r2SCAN+rVV10//rev-vdW-DF2 run on RuCp2 adsorbed on Ru(0001) precovered with 1.9 (Cp) per nm², slab cell with a surface area of 1.59 nm² (remark: the same calculation in rev-vdW-DF2 missed its lab check on clean surfaces; it binds differently on the clean surface) finished: coverage-induced change in adsorption energy from the clean surface (positive if weaker) = 0.70 eV
RPBE//rev-vdW-DF2 run on Mo(CH2CHCH2)Cp(CO)2 adsorbed on Mo(110) precovered with 1.7 (Cp) per nm², slab cell with a surface area of 1.75 nm² (remark: the same calculation in rev-vdW-DF2 missed its lab check on clean surfaces; an adsorbed state may be short-lived; it may split as it lands) finished: coverage-induced change in adsorption energy from the clean surface (positive if weaker) = 0.62 eV
r2SCAN+rVV10//rev-vdW-DF2 run on N(CH3)3 on Rh(111) with 11.9 preadsorbed AlF per nm², slab cell with a surface area of 1.01 nm² (remark: the same calculation in rev-vdW-DF2 missed its lab check on clean surfaces; the search may have missed a lower arrangement of the layer; the slab's lower magnetic state isn't used; it binds differently on the clean surface) finished: coverage-induced change in adsorption energy from the clean surface (positive if weaker) = 1.20 eV
rev-vdW-DF2 run on atomic O adsorbed on Ir(111) precovered with 1.9 acac per nm², 1.61 nm² cell, acac: acetylacetonate (remark: this method missed its lab check on clean surfaces; the clean surface's cell may differ in width) finished: coverage-induced change in adsorption energy from the clean surface (positive if weaker) = -0.01 eV